We ran hybrid DFT (HSE06) on tetragonal MgTaAu6 (P4/mmm, #123) (+2.4% isotropic strain within the (100) plane) and found that its calculated electronic band gap is 0.00 eV.
When monoclinic Ga2Sn4BiAs (C2, #5) is calculated with hybrid DFT (HSE06), the calculated electronic band gap is 0.00 eV.
We ran rev-vdW-DF2 on orthorhombic InB3N2As2 (Pmm2, #25) and found that its calculated electronic band gap is 0.23 eV.
When monoclinic elemental sulfur (P21/c, #14) (under an applied pressure of 2 GPa) is calculated with B1WC, the calculated electronic band gap is 3.08 eV. As measured, S (orthorhombic, Fddd) at ambient pressure has a band gap of 2.6 eV.
We ran HISS on monoclinic SnPd2SeS2 (C2/m, #12) and found that its calculated electronic band gap is 0.00 eV.
When monoclinic C6H4ClNO (P21, #4) is calculated with HSE06+D3(BJ) (remark: doubtful: the cell isn't fully relaxed), the calculated electronic band gap is 2.52 eV.
We ran DFT (LDA) on orthorhombic Pb2ScBiSn2O9 (Cmmm, #65) and found that its calculated electronic band gap is 1.89 eV.
We ran DFT-PBEsol on trigonal In6GaAlN8 (P3m1, #156) and found that its calculated electronic band gap is 0.32 eV.
We ran DFT (r2SCAN) on rhombohedral Pd3Cu2In2 (R-3m, #166) (+1% isotropic strain within the (0001) plane) and found that its calculated electronic band gap is 0.00 eV.
We ran AM05 on monoclinic Rh3MnAs4 (Pm, #6) and found that its calculated electronic band gap is 0.00 eV.
We ran DFT (r2SCAN) on tetragonal SrCaCo4C4 (I422, #97) (lattice parameters set to SrCaCo4N4 values) and found that its calculated electronic band gap is 0.00 eV.
We ran LAK on rhombohedral SrAgCl6 (R-3m, #166) and found that its calculated electronic band gap is 0.00 eV.
We ran hybrid DFT (HSE06) on BaLa2Nb2O9 (I4/mmm) (+1% uniaxial strain along [100], other dimensions held) and found that its calculated electronic band gap is 2.93 eV.
We ran DFT (LDA) on a two-dimensional structure of HfZrTaS6 (-1.2% in-plane biaxial strain) and found that its calculated electronic band gap is 0.00 eV.
When hexagonal Mg4AlGaO7 (P63/mmc, #194) is calculated with ωB97X, the calculated electronic band gap is 9.92 eV.
We ran vdW-DF on orthorhombic Ta3W3Mo2 (Immm, #71) (uniaxial strain ε = +2.4% along [001]) and found that its calculated electronic band gap is 0.00 eV.
When rhombohedral ScPdCu3Ni (R3m, #160) (+1.5% isotropic strain within the (0001) plane) is calculated with hybrid DFT (HSE06), the calculated electronic band gap is 0.00 eV.
We ran DFT (LDA) on tetragonal Ir4Rh5Ni (P4/mmm, #123) and found that its calculated electronic band gap is 0.00 eV.
When tetragonal Nb5Co2 (I4/mmm, #139) is calculated with HSEsol, the calculated electronic band gap is 0.00 eV.
When tetragonal Hf5TaAg2 (P-4m2, #115) (uniaxial ε_[001] = +2.4%, ε⊥ = 0) is calculated with DFT (r2SCAN), the calculated electronic band gap is 0.00 eV.
We ran B3LYP on Rb2K2CdBi2 (R-3m) and found that its calculated electronic band gap is 1.24 eV.
We ran HISS on TlSe-type InGaSe2 (I4/mcm, #140) (uniaxial strain ε = +0.8% along [110]) and found that its calculated electronic band gap is 0.36 eV.
When trigonal PbAg2C2O6 (P-3, #147) (lattice parameters set to CaAg2C2O6 values) is calculated with hybrid DFT (HSE06), the calculated electronic band gap is 4.19 eV.
We ran DFT (LDA) on monoclinic Sn3Hg3Se2Te4 (Cm, #8) and found that its calculated electronic band gap is 0.00 eV.